Computed values

crystal & space group & functional & remark & formation energy [eV per atom] \\
\hline
Bi$_{2}$Sb$_{2}$S$_{2}$TeSe$_{3}$ & Cm & optB86b-vdW & doubtful: it includes the strain energy of another functional's geometry & -0.34 \\
BaCaC4N4S4 & C2 & HSE06 & - & -0.47 \\
In3Li & Pm-3m & r2SCAN+D3(BJ)-ATM & - & -0.20 \\
Au-Ag-Ga compound Au$_{2}$AgGa & I4/mmm & PBEsol & - & -0.10 \\
NbCoSi (niobium cobalt silicide) & P4/nmm & TPSS & - & -0.74 \\
Ta-Ti-Ir compound Ta$_{2}$TiIr & Fm$\bar{3}$m & PBEsol & - & -0.37 \\
ordered Mg$_{2}$Si$_{0.5}$Ge$_{0.5}$ & R$\bar{3}$m & LDA & - & -0.24 \\
Al8NP7 & P-4m2 & PBEsol & - & -0.61 \\
La2RhAu & Amm2 & BEEF-vdW & - & -0.80 \\
Hf-Pd compound Hf$_{3}$Pd & P4/mmm & LAK & - & -0.27 \\
Zr-Cu-Ag compound Zr$_{6}$CuAg & Pm$\bar{3}$ & r2SCAN+SOC & - & 0.00 \\
MgSc$_{2}$GeN$_{4}$ & I$\bar{4}$2m & r2SCAN & - & -1.22 \\
InGaB$_{2}$Sb$_{4}$ & Amm2 & PET-OMat-S (machine-learned potential) & - & 0.33 \\
WSe4 & P4/mcc & PBEsol & - & -0.20 \\
HfSi$_{2}$GeO$_{8}$ & Cmm2 & PBEsol & - & -2.65 \\
MgNi2B2 & I4/mmm & LDA & - & -0.30 \\
cubic magnesium hexafluorozirconate & - & SCAN & - & -3.98 \\
Hf-Ta-Nb-Au compound HfTaNbAu & F$\bar{4}$3m & LDA & - & -0.12 \\
BGa2As2Sb & P3m1 & WC & - & -0.04 \\
Mg3Zr & P-6m2 & LDA & - & 0.01 \\
cesium hexafluoroosmate(V) & R$\bar{3}$ & SevenNet-0 (machine-learned potential) & - & -2.14 \\
Cu4Zr2Se5S & Cm & HSE06 & - & -0.94 \\
PbGe$_{5}$Si$_{2}$ & Pmm2 & HSE06 & - & 0.13 \\
V$_{2}$TaNbC$_{4}$ (vanadium tantalum niobium carbide) & Pmmm & PET-OMAD-S (machine-learned potential) & - & -0.53 \\